DFT results

| crystal | symmetry | method | remark | highest-frequency Γ mode without LO–TO splitting [cm-1] |
|---|---|---|---|---|
| TaAlO4 | Cmmm | WC | without LO-TO splitting | 845 |
| CrNbCSi | P4/mmm | MACE-MPA-0 (machine-learned potential) | without LO-TO splitting | 463 |